GGA-PBEsol run on alpha-CaF₂, tantalum interstitial, in the energetically most favorable arrangement on its migration route (remark: the supercell may bias an open shell's anisotropy; not checked against measurements) finished: lowest principal value of the elastic dipole (positive if it expands the crystal) (charge +2, Fermi level at the valence band top) = 10.7 eV, middle principal value of the elastic dipole (positive if it expands the crystal) (charge +2, Fermi level at the valence band top) = 10.7 eV, highest principal value of the elastic dipole (positive if it expands the crystal) (charge +2, Fermi level at the valence band top) = 11.9 eV
HSE run on cubic diamond (C), vanadium interstitial, in the energetically most favorable arrangement on its migration route (remark: the same calculation in r2SCAN missed its lab check) finished: lowest principal value of the elastic dipole (positive if it expands the crystal) (charge +1, Fermi level at the valence band top) = 21.3 eV, middle principal value of the elastic dipole (positive if it expands the crystal) (charge +1, Fermi level at the valence band top) = 21.3 eV, highest principal value of the elastic dipole (positive if it expands the crystal) (charge +1, Fermi level at the valence band top) = 115.2 eV
HSE run on c-Si, defect pair of a bismuth substitutional and a fluorine interstitial, most stable configuration of each charge state finished: lowest principal value of the elastic dipole (positive if it expands the crystal) (charge 0) = 13.8 eV, middle principal value of the elastic dipole (positive if it expands the crystal) (charge 0) = 13.8 eV, highest principal value of the elastic dipole (positive if it expands the crystal) (charge 0) = 14.1 eV
r²SCAN run on ferroelectric orthorhombic HfO₂, defect pair of a carbon dopant on an oxygen site and a nitrogen dopant on an oxygen site, most stable configuration of each charge state (remark: not checked against measurements) finished: lowest principal value of the elastic dipole (positive if it expands the crystal) (charge +3, Fermi level at the valence band top) = 2.6 eV, middle principal value of the elastic dipole (positive if it expands the crystal) (charge +3, Fermi level at the valence band top) = 11.9 eV, highest principal value of the elastic dipole (positive if it expands the crystal) (charge +3, Fermi level at the valence band top) = 14.4 eV
HSE run on alpha-quartz SiO2 (space group P3221), Sn on Si's site next to interstitial K, in its lowest form at each charge (remark: depends on the cell's size; not checked against measurements) finished: lowest principal value of the elastic dipole (positive if it expands the crystal) (charge +1, Fermi level at the valence band top) = 2.8 eV, middle principal value of the elastic dipole (positive if it expands the crystal) (charge +1, Fermi level at the valence band top) = 6.2 eV, highest principal value of the elastic dipole (positive if it expands the crystal) (charge +1, Fermi level at the valence band top) = 14.9 eV
HSEsol run on zincite (ZnO), palladium dopant on a zinc site, most stable configuration of each charge state (remark: not checked against measurements) finished: lowest principal value of the elastic dipole (positive if it expands the crystal) (charge 0) = 2.9 eV, middle principal value of the elastic dipole (positive if it expands the crystal) (charge 0) = 3.6 eV, highest principal value of the elastic dipole (positive if it expands the crystal) (charge 0) = 8.2 eV
DD-r²SCAN run on HfSiO4 (space group I41/amd), S on O's site next to a vacancy of O, in the lowest form on its migration path (remark: not checked against measurements) finished: lowest principal value of the elastic dipole (positive if it expands the crystal) (charge 0) = 1.1 eV, middle principal value of the elastic dipole (positive if it expands the crystal) (charge 0) = 6.8 eV, highest principal value of the elastic dipole (positive if it expands the crystal) (charge 0) = 25.6 eV
r²SCAN run on zinc-blende GaP (space group F4̄3m), defect pair of a cadmium dopant on a gallium site and a zinc dopant on a gallium site, most stable configuration of each charge state (remark: not checked against measurements) finished: lowest principal value of the elastic dipole (positive if it expands the crystal) (charge -1, Fermi level at the valence band top) = -0.4 eV, middle principal value of the elastic dipole (positive if it expands the crystal) (charge -1, Fermi level at the valence band top) = 6.2 eV, highest principal value of the elastic dipole (positive if it expands the crystal) (charge -1, Fermi level at the valence band top) = 6.9 eV
HSE run on β-Ga2O3 (space group C2/m), S on O's site next to interstitial O, in its lowest form at each charge (remark: not checked against measurements) finished: lowest principal value of the elastic dipole (positive if it expands the crystal) (charge 0) = 18.6 eV, middle principal value of the elastic dipole (positive if it expands the crystal) (charge 0) = 21.2 eV, highest principal value of the elastic dipole (positive if it expands the crystal) (charge 0) = 29.8 eV
r²SCAN run on 4H-SiC, vanadium dopant on a silicon site, most stable configuration of each charge state (remark: not checked against measurements) finished: lowest principal value of the elastic dipole (positive if it expands the crystal) (charge +1, Fermi level at the valence band top) = -0.3 eV, middle principal value of the elastic dipole (positive if it expands the crystal) (charge +1, Fermi level at the valence band top) = 4.9 eV, highest principal value of the elastic dipole (positive if it expands the crystal) (charge +1, Fermi level at the valence band top) = 4.9 eV
HSE run on CuAu-I ordered InGaAs2 (space group P-4m2), Zn on Ga's site next to interstitial H, an ordered alloy, in its lowest form at each charge (remark: not checked against measurements) finished: lowest principal value of the elastic dipole (positive if it expands the crystal) (charge 0) = 3.5 eV, middle principal value of the elastic dipole (positive if it expands the crystal) (charge 0) = 3.6 eV, highest principal value of the elastic dipole (positive if it expands the crystal) (charge 0) = 6.9 eV
RPBE run on rock-salt ZrN (space group Fm3̄m), defect pair of a palladium dopant on a zirconium site and a vacancy on the zirconium sublattice, in the energetically most favorable arrangement on its migration route (remark: a rival form or path lies close; not checked against measurements) finished: lowest principal value of the elastic dipole (positive if it expands the crystal) = -1.3 eV, middle principal value of the elastic dipole (positive if it expands the crystal) = 2.8 eV, highest principal value of the elastic dipole (positive if it expands the crystal) = 3.4 eV
DD-r²SCAN run on bixbyite In2O3 (space group Ia-3), Zr on In's site next to interstitial F, in its lowest form at each charge (remark: not checked against measurements) finished: lowest principal value of the elastic dipole (positive if it expands the crystal) (charge 0) = 3.2 eV, middle principal value of the elastic dipole (positive if it expands the crystal) (charge 0) = 7.4 eV, highest principal value of the elastic dipole (positive if it expands the crystal) (charge 0) = 7.9 eV
r²SCAN run on diamond-cubic Ge, defect pair of an aluminum substitutional and a nitrogen substitutional, most stable configuration of each charge state finished: lowest principal value of the elastic dipole (positive if it expands the crystal) (charge -2, Fermi level at the valence band top) = -14.5 eV, middle principal value of the elastic dipole (positive if it expands the crystal) (charge -2, Fermi level at the valence band top) = -13.9 eV, highest principal value of the elastic dipole (positive if it expands the crystal) (charge -2, Fermi level at the valence band top) = 4.6 eV
DD-r²SCAN run on cubic GaAs, defect pair of a carbon dopant on an arsenic site and a lithium interstitial, most stable configuration of each charge state finished: lowest principal value of the elastic dipole (positive if it expands the crystal) (charge 0) = -9.5 eV, middle principal value of the elastic dipole (positive if it expands the crystal) (charge 0) = -8.6 eV, highest principal value of the elastic dipole (positive if it expands the crystal) (charge 0) = -8.6 eV
GGA-PBEsol run on c-BAs, bromine interstitial, in the energetically most favorable arrangement on its migration route (remark: a rival form or path lies close; not checked against measurements) finished: lowest principal value of the elastic dipole (positive if it expands the crystal) (charge -1, Fermi level at the valence band top) = 9.4 eV, middle principal value of the elastic dipole (positive if it expands the crystal) (charge -1, Fermi level at the valence band top) = 11.8 eV, highest principal value of the elastic dipole (positive if it expands the crystal) (charge -1, Fermi level at the valence band top) = 47.7 eV